ordered Al₂.₅In₀.₅GaN₃As (Imm2, No. 44) was studied in DFT (PBEsol), where its mixing energy relative to In₃GaN₃As and Al₃GaN₃As in the Amm2 structure equals -26.20 meV/atom.

Within DFT (PBEsol), ordered Sn₀.₂₅Ge₀.₇₅Se₀.₅Te₀.₅ (Pm, No. 6) is found to have a calculated bandgap energy of 0.27 eV.

Within MACE-MPA-0 (machine-learned potential), a tungsten-for-zirconium substitution in B₄TaZr (P6/mmm, No. 191) (substituted fraction x = 1/4) is found to have an energy of substitution of 3.01 eV.

Within DFT (PBE), HfN₅Ti₂V₂ (Immm, No. 71) is found to have an electronic density of states near the Fermi level (within about 0.2 eV) of 0.625 states/eV per atom.

Within DFT (PBEsol), a (001) surface slab of iron (with a thickness of about 13 Å) is found to have a magnetic moment per atom of 2.34 Bohr magnetons per atom.

Within PET-OMat-S (machine-learned potential), the (010) surface of Ga3Sn (Cm) (10.5 Å film) is found to have a γ_surf of 0.26 J/m^2.

Cd₂ClP (R3m, No. 160) was studied in r2SCAN+D4, where its formation energy equals -0.50 eV per atom.

A two-dimensional crystal of alpha-platinum dioxide (P3̄m1, No. 164) (1L) was studied in rev-vdW-DF2, where its valence band maximum below the vacuum level equals 7.24 eV.

Within DFT (PBEsol), Cu₃InO₆Sc₂ (C2/m, No. 12) is found to have a formation energy of -2.00 eV per atom.

MnP-type nickel monosilicide(001) surface (11.2 Å thick) was studied in DFT (r2SCAN), where its electronic density of states near the Fermi level (within about 0.2 eV) equals 0.385 states/eV per atom.

The (001) surface of orthorhombic CaCl2 (Pnnm) (10.3 Å film) was studied in DFT-LDA, where its calculated minimum direct band gap equals 4.852 eV. Experiment gives bulk CaCl2 (Pnnm) a band gap of 10.5 eV (single crystal, XPS and quantum yield).

AsBi₃Fe₄V₄ (P4̄3m, No. 215) was studied in DFT (PBEsol), where its bulk modulus equals 166 GPa.

Within HSE06@PBE, a two-dimensional crystal of BiSbTe₃ (P2₁/m, No. 11) (N = 2 layers) is found to have a valence band maximum below the vacuum level of 4.85 eV.

A carbon-for-nitrogen substitution (next to 2 In, 1 Sc and 3 Y) in InN₅Sc₂Y₂ (C2/m, No. 12) (substituted fraction x = 1/15) was studied in HSE06+D3(BJ)-ATM, where its calculated energy gap between occupied and unoccupied states equals 0.390 eV.

Within DFT (PBEsol), a (111) surface slab of cadmium (approximately 13 Å thick, with Sb on the outermost Cd sites) (remark: doubtful) is found to have a work function Φ of 4.37 eV.

aluminum antimonide(110) surface (19.8 Å thick) was studied in HSE06@PBE, where its valence band maximum below the vacuum level equals 5.13 eV. In experiments on it, the ionisation energy is 5.22 eV (single crystal, (110) face, 2e+17 carriers per cm³, 300 K, p-type, photoemission threshold).